Calculated properties

| compound | system | method | remark | net Hf atom uptake per ALD cycle at 100 °C [atoms/nm²] | net N atom uptake per ALD cycle at 100 °C [atoms/nm²] | net Hf atom uptake per ALD cycle at 200 °C [atoms/nm²] | net N atom uptake per ALD cycle at 200 °C [atoms/nm²] | net Hf atom uptake per ALD cycle at 300 °C [atoms/nm²] | net N atom uptake per ALD cycle at 300 °C [atoms/nm²] |
|---|---|---|---|---|---|---|---|---|---|
| thermal AB-cycle ALD of HfN (A = HfBr4, B = (CH3)2NNH2) on Hf/N-terminated HfN(100) | doses: 10 Pa for 2 s then 100 Pa for 10 s, with 5 s purges | a mean-field microkinetic model on RPBE//rev-vdW-DF2 (worse than guessing on published processes) | this model missed its lab check; the model lacks some of a nitride's states, so a lack of growth may be false; no growth of HfN; that may be false, as this functional puts deposition too far uphill | 0.00 | 0.00 | 0.00 | 0.00 | 0.00 | 0.00 |